{"compound": "cubic Fe4MnHf", "space_group": "F-43m, #216", "method": "r²SCAN", "density [g/cm³]": 9.45, "energy above competing phases [meV/atom]": 9, "cohesive energy [eV/atom]": 4.84, "states at Fermi level [per eV per atom]": 0.61}